First-principles data

## NbW$_4$ in C2/m, (40$\bar{1}$) surface plane
r2SCAN results
remark: on (40−1), next to Nb and W
final-state energy for H$_2$O dissociation onto adjacent sites (r2SCAN): -2.45 eV

## Ti$_3$N$_2$ in R$\bar{3}$c, (11$\bar{2}$3) surface plane
r2SCAN results
remark: on (11−23), O next to Ti, H to N
final-state energy for H$_2$O dissociation onto adjacent sites (r2SCAN): -2.77 eV

## MnB$_4$ in Pnnm, (101) surface plane
r2SCAN results
remark: on (101), O next to B, H to B and Mn
final-state energy for H$_2$O dissociation onto adjacent sites (r2SCAN): -1.49 eV

## Hf$_3$Cu$_4$ in I4/mmm, (110) surface plane
r2SCAN results
remark: on (110), next to Hf
final-state energy for H$_2$O dissociation onto adjacent sites (r2SCAN): -3.59 eV

## Hf$_5$Sn$_3$B in P6$_3$/mcm, (10$\bar{1}$0) surface plane
r2SCAN results
remark: on (10−10), O next to Hf, H to Sn
final-state energy for H$_2$O dissociation onto adjacent sites (r2SCAN): -1.55 eV

## Mn$_4$N$_3$ in I4/mmm, (100) surface plane
r2SCAN results
remark: on (100), O next to Mn, H to N
final-state energy for H$_2$O dissociation onto adjacent sites (r2SCAN): -0.22 eV

## LiNi$_2$Ru$_2$CuSi$_2$ in P$\bar{4}$m2, (112) surface plane
r2SCAN results
remark: on (112), O next to Li and Si, H to Cu, Ni and Ru
final-state energy for H$_2$O dissociation onto adjacent sites (r2SCAN): -1.49 eV

## spinel CuCr$_2$S$_4$, (100) surface plane
r2SCAN results
remark: on the CrS2 side of (100), O next to Cr, H to S
final-state energy for H$_2$O dissociation onto adjacent sites (r2SCAN): 0.04 eV

## Zr$_4$CN in Imma, (110) surface plane
r2SCAN results
remark: on (110), next to Zr
final-state energy for H$_2$O dissociation onto adjacent sites (r2SCAN): -2.86 eV

## Sr2Cu9Al in Cmmm, (001) surface
r2SCAN results
remark: on the SrCu2 side of (001), next to Cu and Sr
final-state energy for H$_2$O dissociation onto adjacent sites (r2SCAN): -1.51 eV

## NbSn in Pnma, (101) surface plane
r2SCAN results
remark: on (101), O next to Nb and Sn, H to Nb
final-state energy for H$_2$O dissociation onto adjacent sites (r2SCAN): -1.81 eV

## Mg$_2$Zr in C2/m, (001) surface plane
r2SCAN results
remark: on (001), O next to Mg, H to Zr
final-state energy for H$_2$O dissociation onto adjacent sites (r2SCAN): -2.72 eV